At the DFT (r2SCAN) level, Dy2Ni2In (Cmmm) shows a volume of 20.0 Å³/atom. At the DFT (r2SCAN) level, Ti4FeRu (Amm2) shows a volume of 14.8 Å³/atom. At the DFT (r2SCAN) level, NO2PaRa (P4/mmm) shows a volume of 17.7 Å³/atom. At the DFT (r2SCAN) level, Ir4PdAl5 intermetallic (P4/mmm) shows a volume of 13.6 Å³/atom. At the DFT (r2SCAN) level, Hf2PdSb3 (P-4m2) shows a volume of 22.1 Å³/atom. At the DFT (r2SCAN) level, Hf3Ru3SiP2 (P-62m) shows a volume of 15.1 Å³/atom. At the DFT (r2SCAN) level, HI2NaO6 (C2/c) shows a volume of 16.3 Å³/atom. At the DFT (r2SCAN) level, PrCrO4Cl (C2/m) shows a volume of 17.8 Å³/atom.